Simulation summary

formula	symmetry	functional	modulus of rigidity [GPa]	tensile modulus [GPa]	Poisson's ratio (μ)	mass per unit volume [g/cm³]	bulk modulus [GPa]	universal anisotropy index (5G_V/G_R + K_V/K_R − 6)
Y8NiGa2	C2/m	r²SCAN	23.1	60.5	0.31	5.17	52.1	2.0